Calculated properties

Crystal & Symmetry & System & Method & Remark & Result \\
\hline
BaAl₂Se₄ & Cccm & - & DD-RSH-CAM with spin-orbit coupling & - & calculated band gap 4.63 eV \\
AlSb, doped with 10^20.4 cm⁻³ Hg, grown at 900 °C with anion share 0.95 & - & - & VASP (PBEsol) & in holes, at the solubility limit & log10 of the doping limit per cm³ 20.03 \\
Ho₂LuNi₂ & C2/m & - & r2SCAN & - & volume 21.5 Å³ per atom \\
Ag₂RhO₂ & P3̄m1 & face: (0 0 1) & r2SCAN, with faces that PET-OMat relaxed and DFT didn't & - & formation energy of a 5 nm particle, from slabs that a learned potential alone relaxed -0.478 eV per atom \\